Computed values

Task: estimate the HISS result for a C DB (C3≡C•, central C on a top-layer Si site) near the SiO2/4H-SiC interface (polar faces, model 4) (0.9 Å into the 4H-SiC from interface 1, the Si face, (0001), of 4H-SiC against SiO2, total charge 0, reaction: C• + HF → C-F + H) (remark: one path at one site in one model; not checked against measurements).
Answer: Ea (forward) 2.89 eV, reverse reaction barrier 1.17 eV and reaction energy 1.73 eV